Calculated properties

Within HSE06 ΔSCF on r2SCAN geometries, an O atom (neighbours Ga at 1.87 Å (which has 4 O), In at 2.06 Å (4 O), In at 2.09 Å (5 O)) in amorphous multicomponent oxide with In, Ga and Zn cations in a mole ratio of 2:1:2 (defect-free, quenched sample 7) (remark: not checked against measurements; a learned potential made the glass) is found to have an O 1s XPS binding energy shift vs. the mean over O atoms in the defect-free film of 0.35 eV.

the reaction Al(N(CH3)2)Cl2* → AlCl2* + N(CH3)2* on Al/Cu-terminated η2-CuAl(001) (axes b < c < a) was studied in rev-vdW-DF2, where its dTS(Al-N), breaking bond equals 4.53 angstrom, its imaginary frequency of the transition state (magnitude, rigid slab) equals 60 cm⁻¹, its net charge on the adsorbate at the saddle point (Bader partitioning) equals -0.74 e and its zero-point energy correction to the forward activation energy equals -0.09 eV.

Within HSE, a regular Si-Si bond with added 2 H near the interface of SiO2 on Si0.75Ge0.25(001) strained to Si (1.5 Å into the Si0.75Ge0.25 from interface 1) (remark: one site in one model; includes a wider rearrangement of the stack; its depth differs with its charge; not checked against measurements) is found to have a binding energy of 2 H relative to free atoms (positive = bound), in charge state 0 before and after of 3.90 eV, an energy released on binding 2 free H atoms, EF = E_VBM of Si0.75Ge0.25 of 3.90 eV, an E_bind (positive = bound) referenced to 2 H atoms in vacuum, EF = (E_VBM + E_CBM)/2 of Si0.75Ge0.25 of 3.90 eV and an Eb relative to 2 isolated H atoms (Eb > 0 if bound), EF at the conduction band minimum of Si0.75Ge0.25 of 3.90 eV.

An Al atom (bonded to 4 O at 1.85 to 1.93 Å; 1.7 Å from the defect's centre; 4.1 Å into the amorphous Al2O3 from the interface) at an O vacancy (charge 0; 4.4 Å into the amorphous Al2O3 from the interface) in a stack of β-Ga2O3(-201) capped with amorphous Al2O3 was studied in HSE06 ΔSCF (remark: atoms' shifts narrowly missed their lab check; one small model of the interface; the glass has partly ordered; the frozen core made Al's shifts 12% off in test molecules), where its Al 2p core-level shift (CLS) referenced to the same atom in the defect-free cell equals -0.71 eV.